wurtzite GaN, Si_{Ga}–H_{i} complex, spin magnetic moments of 1 and 0 μB in charge states +1 and 0, respectively by DD-r²SCAN (remark: one charge is never the lowest (negative U); the pair isn't bound at some charges; from an extrapolated curve; such barriers missed their lab check, and real ones can be far lower) => classical hole trapping barrier from configuration-coordinate potential energy curves, defect charge 0 before capture 0.06 eV